Calculated properties

| Crystal | Space group | Functional | Mean distance from the Pt site to its 4 nearest neighbours [Å] |
|---|---|---|---|
| CdPtGe2O4 | Cm | rev-vdW-DF2 | 2.215 |
| Pt2SiGe3 | Cm | DFT-PBEsol | 2.421 |
| PtP2 (platinum diphosphide) | C2/c | DFT-PBE | 2.345 |